DFT results

Crystal & Functional & Result \\
\hline
zinc telluride (100)/Ba2BiSbO6 (01-12) interface, coincidence cell 3 & r2SCAN+rVV10 & shortest interfacial contact distance 1.89 Å \\
YPt3 (110)/bismuth sulfide (100) interface & r2SCAN+rVV10 & shortest interfacial contact distance 2.23 Å; interfacial dipole 0.423 eV \\
Fm-3m Cu(111) on F-43m CuI(111)B, fit 3 & r2SCAN+rVV10 & shortest interfacial contact distance 2.47 Å; interfacial dipole -0.149 eV \\
I-42d SiO2(001) on F-43m GaAs(100) & r2SCAN+rVV10 & shortest interfacial contact distance 1.85 Å \\
yttrium phosphide (100)/magnesium oxide (100) interface, coincidence cell 2 & r2SCAN+rVV10 & shortest interfacial contact distance 2.56 Å; interfacial dipole 1.40 eV \\
ruthenium dioxide (100)/sodium telluride (111) interface, coincidence cell 2 & r2SCAN+rVV10 & shortest interfacial contact distance 2.11 Å; interfacial dipole 2.12 eV \\
calcium iodide (0001)/silicon (111) interface & r2SCAN+rVV10 & shortest interfacial contact distance 3.76 Å \\
Sc5Si3 (10-10)/strontium stannate (001) interface & r2SCAN+rVV10 & shortest interfacial contact distance 2.04 Å; interfacial dipole -0.305 eV \\
Mo3B2 (201)/cubic carbon (110) interface & r2SCAN+rVV10 & shortest interfacial contact distance 1.63 Å \\
platinum (100)/ruthenium diselenide (100) interface & r2SCAN+rVV10 & shortest interfacial contact distance 2.31 Å; interfacial dipole 1.08 eV \\
hafnium (10-10)/boron arsenide (110) interface & r2SCAN+rVV10 & shortest interfacial contact distance 2.32 Å; interfacial dipole -0.738 eV \\
palladium diarsenide (100)/barium stannate (100) interface & r2SCAN+rVV10 & shortest interfacial contact distance 1.84 Å; interfacial dipole 1.09 eV \\
NdCd (100)/SrTiN2 (001) interface & r2SCAN+rVV10 & shortest interfacial contact distance 2.45 Å; interfacial dipole 1.77 eV \\
I-4 Zr3Te(100) on P4mm PbTiO3(100) & r2SCAN+rVV10 & shortest interfacial contact distance 2.21 Å; interfacial dipole -0.249 eV \\
gold (111)/aluminum antimonide (111)A interface, coincidence cell 2 & r2SCAN+rVV10 & shortest interfacial contact distance 2.55 Å; interfacial dipole 1.24 eV \\
hafnium nitride (100)/strontium oxide (100) interface & r2SCAN+rVV10 & shortest interfacial contact distance 2.19 Å; interfacial dipole 2.29 eV \\